First-principles data

## triclinic Li4P2O7 (space group P-1, no. 2)
r²SCAN results
net magnetic moment μ: 0.00 μB/atom

## triclinic SrRuF6 (space group P-1, no. 2)
r²SCAN results
ρ: 4.89 g/cm3
formation energy with respect to competing phases: -62 meV/atom
cohesive energy per atom: 4.54 eV/atom